Calculated properties

| Formula | Symmetry | System | Theory | Result |
|---|---|---|---|---|
| GaAlN2 | P3m1 | +3% biaxial strain in the (0001) plane, other dimensions held | PBEsol | mean distance to the nearest neighbour 1.942 Å; shortest distance from Ga to its first shell of neighbours 1.976 Å; longest distance from Ga to its first shell of neighbours 1.984 Å |
| Nb3Cl8 (triniobium octachloride) | - | two-dimensional (2D) nanosheet, on the lattice of Nb3Br8 | LDA | mean distance to the nearest neighbour 2.456 Å; height between the outermost atoms 3.338 Å; mean distance from the Cl site to its first shell of neighbours 2.485 Å |
| PbTiO3 (lead titanium oxide) | Pm-3m | on the lattice of PbHfO3 | PBE | mean distance to the nearest neighbour 2.255 Å; mean distance from the Ti site to its 6 nearest neighbours 2.082 Å |
| GeSnSi4N8 | P1 | +2.4% uniaxial strain along [100], other dimensions held | PBEsol | mean distance to the nearest neighbour 1.775 Å; shortest distance from Si to its first shell of neighbours 1.707 Å; longest distance from Si to its first shell of neighbours 1.835 Å |
| NiAg3 | Pm-3m | on the lattice of PtAg3 | PBEsol | mean distance to the nearest neighbour 2.834 Å; mean distance from the Ni site to its 12 nearest neighbours 2.834 Å |
| C14 Laves phase NbFe2 | - | +0.75% shear strain between [0001] and [1-100] | PBE | mean distance to the nearest neighbour 2.525 Å; shortest distance from Fe to its first shell of neighbours 2.379 Å; longest distance from Fe to its first shell of neighbours 2.421 Å |
| VSSe | P3m1 | +2% biaxial strain in the (0001) plane, other dimensions held | PBE+D3(BJ) | mean distance to the nearest neighbour 2.415 Å; shortest distance from S to its first shell of neighbours 2.349 Å; longest distance from S to its first shell of neighbours 2.381 Å |
| Nb2O5 (niobia) | Pbam | +1% uniaxial strain along [010], other dimensions held | r2SCAN | mean distance to the nearest neighbour 1.847 Å; shortest distance from Nb to its first shell of neighbours 1.794 Å; longest distance from Nb to its first shell of neighbours 2.106 Å |